Computed values

Formula & Space group & Method & Shear modulus [GPa] & Young's modulus [GPa] & Poisson ratio & Density [g/cm³] & Hydrostatic bulk modulus [GPa] & Universal anisotropy index & observed \\
\hline
CsNi(CN)$_2$Br & No. 139 & r2SCAN meta-GGA & 15.0 & 39.2 & 0.31 & 3.67 & 24.5 & 6.4 & - \\
ordered Ta$_{2.5}$Nb$_{0.5}$Rh & No. 115 & r2SCAN meta-GGA & 114 & 295 & 0.29 & 14.7 & 234 & 0.62 & - \\
zinc-blende beryllium selenide & - & r2SCAN meta-GGA & 56.9 & 138 & 0.21 & 4.25 & 79.6 & 0.36 & density = 4.315 g/cm³ (sphalerite), bulk modulus = 92 GPa (zincblende) \\
cobalt metastannate (CoSnO$_3$) & No. 161 & r²SCAN+U & 84.7 & 222 & 0.31 & 6.64 & 191 & 0.03 & - \\
sodium trisilicate (Na$_2$Si$_3$O$_7$) & No. 15 & r2SCAN meta-GGA & 73.9 & 182 & 0.23 & 3.31 & 104 & 0.96 & - \\
La$_2$PdZnAs$_2$O$_2$ & No. 115 & r2SCAN meta-GGA & 33.3 & 87.9 & 0.32 & 6.97 & 79.6 & 0.97 & - \\
Ti$_3$NbMn$_8$ & No. 156 & r2SCAN meta-GGA & 98.2 & 215 & 0.09 & 6.52 & 88.3 & 0.02 & - \\
LiW$_6$CCl$_{18}$ & No. 1 & r²SCAN+U & 8.2 & 20.0 & 0.22 & 4.54 & 11.6 & 0.34 & - \\
K$_2$Ca$_3$Si$_3$O$_{10}$ & No. 2 & r2SCAN meta-GGA & 43.7 & 106 & 0.21 & 3.00 & 49.5 & 1.5 & - \\
LaYPd$_4$ & No. 63 & r2SCAN meta-GGA & 37.0 & 99.3 & 0.34 & 8.91 & 104 & 0.13 & - \\
Y$_2$Re$_3$Si$_5$ & No. 128 & r2SCAN meta-GGA & 96.1 & 243 & 0.27 & 8.80 & 172 & 0.14 & - \\
CaAu & No. 62 & r2SCAN meta-GGA & 21.9 & 57.9 & 0.32 & 7.84 & 53.0 & 0.45 & - \\